Simulation summary

| crystal | space group | case | theory | remark | result |
|---|---|---|---|---|---|
| wurtzite ZnO | P63mc | vacancy of O next to interstitial H, net spin 0 μB at charge +3 and 1 μB at charge +2, in a metastable form at charge +2 | HISS | one charge is never the lowest (negative U); the pair isn't bound at some charges; such values missed their lab check | lattice relaxation energy in charge state +3, starting from the relaxed structure of charge state +2 1.29 eV; S (q = +3, from the q = +2 geometry) 71; ħΩ (charge +3, +3/+2 configuration coordinate) 16 meV; ħΩ (charge +2, +3/+2 configuration coordinate) 16 meV; 0 K emission peak width (FWHM) for capture of a VBM hole by the +2 charge state 0.44 eV |
| adsorbed AlCl3 on a bare β-Ga2O3 (010) surface | - | molecular adsorption, coverage 0.73 nm⁻² | rev-vdW-DF2//r2SCAN+rVV10 | not checked against measurements; the surface is metastable, as it has a lower form; at best metastable, as a reacted form is lower in r2SCAN+rVV10 | adsorption energy referenced to half a gas-phase Al2Cl6 molecule -2.57 eV |
| N in place of one Ti atom 1.8 Å below the Si-terminated C54-TiSi2(111) surface | - | axes a < b < c, N relaxes off the site | RPBE on rescaled rev-vdW-DF2 geometries | the same calculation in rev-vdW-DF2 missed its lab check on pure metals; the clean surface is partly reconstructed; metastable, as the impurity lies over 1 eV lower away from the site | formation energy of substitutional N at the Ti site relative to NH3(g) − 3/2 H2(g) and Ti(s) 4.64 eV; segregation energy relative to the equivalent site 4.7 Å below the surface (negative if this site is favored) 0.00 eV |
| methylated amorphous SiO2 with 2.8 × 10¹⁴ Si-CH3/cm² and 1.4 × 10¹⁴ OH/cm² (SiOCH model) | - | reaction O-H* + Ru(C6H6)(chd) → O-Ru(C6H6)(chd·H)* (Ru(C6H6)(chd) = (benzene)(1,3-cyclohexadiene)ruthenium) at a full inhibitor layer of acetic acid (bound by AcOH + OH* → C2H3O2* + H2O; 0.7 per nm²), 1.45 nm² slab cell, gas phase at 10 Pa | transition-state theory on HSE06-D3(BJ)//r2SCAN+rVV10 | not checked against measurements; a spectator ligand has slipped on or left its metal; from a constrained structure, not a true saddle; one patch of a glass that a learned potential made; the product can fall back, so it assumes a further step that takes 1 s; the slab may have a lower form; with estimated vibrations | log10(r_net / s⁻¹) per site at 150 °C, competing reactions neglected -26.1; log10(r_net / s⁻¹) per site at 250 °C, competing reactions neglected -24.1; log10(r_net / s⁻¹) per site at 350 °C, competing reactions neglected -22.7 |
| 4H-SiC | P63mc | interstitial Fe, 4H polytype, neutral, 2 unpaired electrons, 1e20 defects/cm³, 300 K, relaxation-time approximation | r2SCAN + T-matrix and Boltzmann transport | this method missed its lab check; leaves out scattering by the defect's spin or reorientation; rough, as an atom is too loosely held to be harmonic | 50% accumulation frequency of the lattice thermal conductivity 2.4 THz; phonon mean free path ℓ at which the normalised accumulated κ is 50% 1800 nm |
| the gas-phase dissociative electron attachment e⁻ + SH(OiPr) → SH⁻ + OiPr | - | - | ωB97M-V//ωB97X-D3(BJ) | not checked against measurements | thermochemical threshold at 0 K 0.35 eV |
| SiO2/Si(001) stack | - | O atom (bonded to 2 Si at 1.62 to 1.63 Å with an angle of 128°; 2.9 Å from the defect's centre; 2.1 Å into the amorphous SiO2 from the interface) at an O dangling bond (backed by one Si) with F in place of the O (charge 0; 3.9 Å into the amorphous SiO2 from the interface) in a stack | HSE06 ΔSCF | atoms' shifts narrowly missed their lab check; one small model of the interface | O 1s core-level shift relative to the same atom in the defect-free structure -0.27 eV |
| free-standing (-111) slab of monoclinic (P21/c) ZrO2 with 5 cation layers | - | surface oxygen replaced by fluorine (2 F per O), 1 O exchanged per side per 44 Å² | r2SCAN+rVV10 | not checked against measurements | layer-resolved ECoN averaged over both slab faces, cation layer 1 from the surface 6.2; layer-resolved ECoN averaged over both slab faces, cation layer 2 from the surface 6.8; layer-resolved ECoN averaged over both slab faces, cation layer 3 from the surface 6.7 |
| one H atom captured in an O vacancy in a-InGaZnO_x (In:Ga:Zn = 4:2:3) | - | mean over sites, EF = Ec, versus ½O2 and ½H2 | HISS | a learned potential made the glass; not checked against measurements | E^f (q = +1) 3.61 eV |
| SiGe (F-43m) at a substitutional Sn doping level of 7.3×10²⁰ cm⁻³ (Si-site dopant fraction x = 3.12%) | - | non-SOC calculation, ordered alloy host at its undoped r2SCAN lattice constants, periodic neutral impurity array | HSE06 on r2SCAN geometries | not checked against measurements | folding-corrected conduction band slope dE/dk relative to the undoped band's, at the energy one electron per dopant would fill up to 1; Bloch spectral weight of the unfolded CB where EF would lie if each dopant donated one electron 98 %; contribution of tin orbitals to the conduction band at the hypothetical Fermi surface for one electron per dopant 1.7 %; site-projected conduction-band weight (replaced atom, before doping, at the level reached with one electron per dopant) 1.5 % |
| CoCl2 (bulk) | R-3m | etch reaction CoCl2(s) + 2 H(Me2amd)(g) → Co(Me2amd)2(g) + 2 HCl(g) (Me2amd = N,N'-dimethylacetamidinate) | HSE06-D3(BJ)//r2SCAN+rVV10 | only r2SCAN+rVV10 has a lab check's verdict; another spin state is close in energy | energy change of the overall reaction per etched atom 3.30 eV |
| Hf1 N1 | No. 225 | tantalum interstitial migration | PBEsol on r2SCAN geometries | not checked against measurements | Em (3D) 1.50 eV; solution energy at the highest saddle point, relative to bulk Ta 13.32 eV |
| Ni2 Si1 | No. 62 | off-center H on Ni's site, Ni site, Wyckoff 4c, nearest neighbor Si, dNN = 2.29 Å | LAK + defect scattering theory | not checked against measurements | isotropic average of the dilute-limit defect resistivity per at.% 12.6 μΩ cm per at.% |
| gaseous ZnMePh | - | name: methyl(phenyl)zinc | r2SCAN-D4//ωB97X-D3(BJ) | not checked against measurements; the ion is at best metastable | adiabatic electron affinity (EA_a) -0.20 eV; VDE (anion) 0.61 eV |
| the reaction SiF3CH3* → CH3* + SiF3* on Mo(110) | - | - | r2SCAN+rVV10//rev-vdW-DF2 | not checked against measurements | energy change of the surface reaction, each species adsorbed on its own -1.20 eV |
| As1 Ga1 | No. 216 | As vacancy at the Ga core of the 30° Shockley partial, Burgers vector 1/6⟨112⟩, line along ⟨110⟩, glide plane (111), core structure: glide set, with its core atoms paired along the line, one defect per 16.0 Å of line | r2SCAN | - | distance of the lowest-energy site from the dislocation core centre, charge state +1 2.3 Å; excess Voronoi volume, in the undecorated dislocation core, of the lowest-energy site for defect charge +1 0.6 % |
| the reaction SiFN(CH3)2* → N(CH3)2* + SiF* on Si-terminated NiSi2(111) | - | - | rev-vdW-DF2 | - | r(N···Si) of the scissile bond in the transition structure 2.76 Å; magnitude of the imaginary frequency at the transition state in the rigid-slab approximation 101 cm⁻¹; Bader charge on the adsorbate in the transition state (net) -0.62 e; ΔZPE‡ (forward) -0.06 eV |
| gaseous Ti(iPr)(OMe)3 | - | name: isopropyltrimethoxotitanium | ωB97M-V//ωB97X-D3(BJ) | - | proportion of Ti 3d character in the extra electron's orbital in the optimised anion structure 85 %; proportion of O 2p character in the extra electron's orbital in the optimised anion structure 5 %; portion of the geometry-optimised anion's extra-electron orbital falling outside the shells occupied in the free atoms 7 %; √⟨r²⟩ of the excess-electron orbital at the anion's equilibrium structure 1.2 Å |
| amorphous Ga-Zn oxide (Ga:Zn = 1:5) | - | Ga atom (with a share of the trapped electrons; neighbours O at 1.81, 1.87 and 1.90 Å; nearest metal Zn at 2.40 Å; 4.15 Å from the defect) at interstitial H (charge -1; as a hydroxyl; nearest metals Zn at 2.2 Å, Ga at 2.3 Å, Zn at 2.5 Å, Zn at 2.6 Å and Zn at 2.7 Å) | r2SCAN | such values missed their lab check; a learned potential made the glass; metals trap two of the electrons, and in HSE06 such forms are almost never as stable as charge +1; includes a lasting rearrangement of the glass | nuclear quadrupole coupling constant C_Q of ⁷¹Ga 21.2 MHz; electric field gradient asymmetry parameter 0.72 |
| Sr in place of Hf at the 180° domain wall on (010) in polar orthorhombic (Pca21) Hf0.5Zr0.5O2 | - | with the tetragonal pattern kept and the polar layers in register, cations ordered in planes that alternate along c, charge -2, defect at (0, 0, 0) of the non-polar parent's cell, one defect per 53 Å² of wall, wall moving with oxygen staying in its cation tetrahedron | r2SCAN+rVV10 | not checked against measurements; the wall slides freely from some places; uncorrected for its images' field, which can attract the wall | largest overall uphill energy for the domain wall to get past the defect, easier of the two directions 0.349 eV; overall energy barrier for the domain wall to pass the defect, harder direction 0.399 eV |
| reaction Ir(MeCp)(chd)* → Ir(cyclo[C(CH2)CHCHCHCH])(chd)* + H* on Ir(111) precovered with 3.7 NH per nm² | - | 1.61 nm² cell, chd: 1,3-cyclohexadiene | harmonic transition-state theory on RPBE//rev-vdW-DF2 | the search may have missed a lower arrangement of the layer; may be too fast, as any rise to the separated fragments isn't counted; the reactant is unbound in this method, so this means little | log10 of the forward rate constant in s⁻¹ at 200 °C 0.0; log10 of the forward rate constant in s⁻¹ at 300 °C 2.3; log10 of the forward rate constant in s⁻¹ at 400 °C 3.8 |
| amorphous InGaZnO4 (cooled at 3 K/ps) | - | H atom (of a hydroxyl; nearest O at 0.980 and 1.81 Å; its O has In at 2.12 Å (which has 6 O), In at 2.14 Å (6 O)) at interstitial H (charge +1; as a hydroxyl; nearest metals Ga at 2.5 Å, Ga at 2.5 Å, In at 2.7 Å, In at 2.7 Å and In at 3.0 Å) | LAK on r2SCAN geometries | such values missed their lab check, which had only other elements; a learned potential made the glass | nuclear quadrupole coupling constant C_Q of ²H 0.242 MHz; electric field gradient asymmetry parameter 0.06 |
| *AlI3 + *NiCl2 → *AlClI3 + *NiCl on the mixed Al/Ni-terminated NiAl(110) surface | - | - | harmonic transition-state theory on rev-vdW-DF2 | this method missed its lab check on barriers; close to its periodic image, so may depend on the cell's size; only an estimate, as no saddle converged; further bonds break past the saddle | log10(kf/s⁻¹) at 200 °C, per site at unit coverages 8.5; log10(kf/s⁻¹) at 300 °C, per site at unit coverages 9.1; log10(kf/s⁻¹) at 400 °C, per site at unit coverages 9.5 |
| gaseous Zr(SiH3)(OMe)3 | - | name: trimethoxo(silyl)zirconium | PBE0-D3(BJ)//ωB97X-D3(BJ) | not checked against measurements | ionization energy without geometry relaxation 8.27 eV; IE_ad 7.58 eV; adiabatic electron affinity (EA_a) 0.12 eV; VDE (anion) 1.05 eV |
| Si(100)-(2×1) with mixed OH/H termination, one OH and one H on every dimer, all OH on a common side of the row | - | etch step (*Si)2(*SiH)Si(OH) + HBr(g) → (*Si)2SiBr(OH) + *SiH2 (HBr breaking the Si-Si dimer bond), 1.18 nm^2 surface supercell | ωB97M-V//r2SCAN+rVV10 | not checked against measurements | binding energy of the reactant on the surface before reaction (negative if bound) -0.39 eV; product energy with respect to the separated reactants -1.15 eV |
| the reaction CHCHCHCHCHCH* → CHCHCHCHCHC* + H* on Al-terminated γ-TiAl(110) | - | - | rev-vdW-DF2 | - | r(C···H) of the scissile bond in the transition structure 1.65 Å; magnitude of the imaginary frequency at the transition state in the rigid-slab approximation 1011 cm⁻¹; Bader charge on the adsorbate in the transition state (net) -4.39 e; ΔZPE‡ (forward) -0.12 eV |
| amorphous SiOₓ with x = 1.5 (modelled as Si44O66) | - | one H2 molecule, at one cell's bottleneck, in a ring of 10 Si and 9 O atoms, centred 2.51 Å from the nearest atom of the undisturbed glass, closest contact H to O 2.22 Å, at the transition state | r2SCAN+rVV10 | the glass is a bond-switching model | highest harmonic normal-mode frequency of the gas species with the glass network fixed 4410 cm⁻¹; guest harm. vib. freq. (2nd highest, glass fixed) 430 cm⁻¹; rigid-host harmonic frequency ω of guest mode 3 (in descending order of frequency) 340 cm⁻¹; rigid-host harmonic frequency ω of guest mode 4 (in descending order of frequency) 250 cm⁻¹; rigid-host harmonic frequency ω of guest mode 5 (in descending order of frequency) 170 cm⁻¹ |
| clean Si(001)-2×1, with its top layer of Sb | - | neutral C atom on Si's site, 2.36 nm² cell | rev-vdW-DF2//r2SCAN+rVV10 | r2SCAN+rVV10 missed its lab check; includes a rearrangement of the surface | energy change on moving the atom from the ninth to the second layer -0.01 eV |
| amorphous phase of Ta2O5 | - | reaction Ta-O + H2 → Ta-H + H-O of one molecule with one Ta-O bond, for one representative 2.05 Å Ta–O bond, attacked Ta coordinated by 6 O, leaving O by 3 Ta, at 108° and 124° to the breaking bond | r2SCAN+rVV10 | barely checked against measurements; a learned potential made the glass; probably about 0.2 eV too low, to judge by coupled cluster on molecules; the search is unsure in glasses with a metal; reducing the cations instead may be far more favourable; the attacked bond doesn't fully break; a higher saddle may lie on the way | relative TS energy ΔETS (w.r.t. the gas-phase reactant and guest-free glass) 1.87 eV; ETS − E(lowest state of the molecule beside the bond) 1.34 eV |
| gaseous SiHMeCl2⁺ | - | doublet, cation of: dichloro(methyl)silane | ωB97X-D3(BJ) | - | methyl Hirshfeld spin population 0.61; Hirshfeld spin population on each Cl atom 0.08 |
| gaseous IrHF | - | name: fluorohydridoiridium | CCSD(T)//ωB97X-D3(BJ) | not checked against measurements | VDE (anion) 2.82 eV |
| aqueous cleavage of the Si-O bond of Si(OH)3-OGe(OH)3 (a cluster model of SiGe's oxide) by water (helped by H3PO4) | - | 3 added explicit waters, c(etchant) = 1 mol/L, along the associative path | ωB97M-V/SMD//B3LYP-D4 | this method missed its lab check | Gibbs free energy of the fourth transition state (Si-O bond cleavage) relative to the separated reactants at 25 °C 74.9 kJ/mol; Gibbs energy ΔG of the post-reactive complex relative to the reactants at infinite separation (25 °C) 19.9 kJ/mol |